Calculated properties

PET-OMat-S (machine-learned potential) gives Mg2TaO3 [C2/m] a highest zone-centre vibration of the computed cell of 520.9 cm⁻¹. DFT-r2SCAN gives Pd2In3 [P-3m1] (+2.4% uniaxial strain along [0001], other dimensions held) (remark: doubtful: the k-mesh, or the interpolation on it, may be too coarse) a shortest distance from In to its first shell of neighbours of 2.765 Å. HSE06+D3(BJ) predicts that TiTe₂Se [P2₁/m] has a density of states within about 0.4 eV of the Fermi level of 0.183 states/eV per atom and an energy of mixing from TiSe3 and TiTe3 in the P21/m structure of -28.53 meV/atom. DFT-PBEsol gives Y₂Ni₄SnSi₃ [Amm2] an elastic Debye temperature of 387.3 K. SCAN predicts that TaNbWMo [F-43m] has a density of states within about 0.2 eV of the Fermi level of 0.585 states/eV per atom and a mean Fermi velocity of 8.044 10⁵ m/s. DFT-r2SCAN gives TiNb2Mo [Fm-3m] (remark: without LO-TO splitting) a top optical phonon of 235 cm⁻¹. DFT-r2SCAN gives VMo [Cmmm] a density of states within about 0.4 eV of the Fermi level of 0.901 states/eV per atom. DFT-PBEsol predicts that SrPtO₃ [P6₃mc] has a mean electron mass of 2.06 electron masses.